First-principles data

1. ZrTcSi (P-62m), (11-21) surface: learned potential, on a structure that it relaxed and DFT didn't N adsorption energy from a machine-learned potential (geometry optimized with that potential, not DFT) -1.76 eV
2. Cu1 La1 Pb1 (P6₃mc), (10-12) surface: learned potential, on a structure that it relaxed and DFT didn't N adsorption energy from a machine-learned potential (geometry optimized with that potential, not DFT) -1.31 eV
3. Sc2Co3Cu (R-3m), (11-23) surface: learned potential, on a structure that it relaxed and DFT didn't N adsorption energy from a machine-learned potential (geometry optimized with that potential, not DFT) -1.93 eV
4. As2 Ir2 La1 (P4/nmm), (112) surface: learned potential, on a structure that it relaxed and DFT didn't N adsorption energy from a machine-learned potential (geometry optimized with that potential, not DFT) 0.50 eV, O adsorption energy from a machine-learned potential (geometry optimized with that potential, not DFT) 0.33 eV, nitrogen adsorption energy minus oxygen adsorption energy from a machine-learning force field (MLFF), on an MLFF-optimised structure not optimised by DFT 0.17 eV